Al replacing Hf (AlHf) in o-HfO₂ in Pca2₁, #29 (charge 0, spin 1/2, about C1 symmetry, nucleus: O with 3 Hf at 2.02 to 2.10 Å, 2.8 Å from the atom with the most spin) was studied in DD-PBE0 on HSE06 geometries (remark: a lower, rearranged state exists; the electron may be partly the host's own), where its isotropic ¹⁷O hyperfine coupling a equals -3.10 MHz, its axial ¹⁷O hyperfine coupling b (A∥ = a + 2b) equals -3.12 MHz, its quadrupole coupling eQVzz/h of ¹⁷O equals -1.05 MHz and its net spin on the atom (in its Voronoi cell) equals 0.016 electrons. Within PBEsol on HSE06 geometries, Ir on Si's site in alpha-quartz SiO2 in P3221 (charge -3, spin 1, about C1 symmetry, nucleus: O with 1 Si at 1.56 Å and 1 Ir at 2.00 Å, 2.0 Å from the atom with the most spin) (remark: the ground state is unsure) is found to have an isotropic ¹⁷O hyperfine coupling a of 1.12 MHz, an axial ¹⁷O hyperfine coupling b (A∥ = a + 2b) of -5.37 MHz, a quadrupole coupling eQVzz/h of ¹⁷O of -5.04 MHz and a net spin on the atom (in its Voronoi cell) of 0.087 electrons. Interstitial N (Nᵢ) in α-Al₂O₃ (charge +1, spin 1, about C1 symmetry, nucleus: O with 1 N at 1.26 Å and 2 Al at 1.86 to 2.16 Å, 1.26 Å from the atom with the most spin) was studied in DD-PBE0 on HSE06 geometries (remark: a lower, rearranged state exists; the ground state is unsure), where its isotropic ¹⁷O hyperfine coupling a equals -28.9 MHz, its axial ¹⁷O hyperfine coupling b (A∥ = a + 2b) equals 27.0 MHz, its quadrupole coupling eQVzz/h of ¹⁷O equals -6.54 MHz and its net spin on the atom (in its Voronoi cell) equals 0.554 electrons.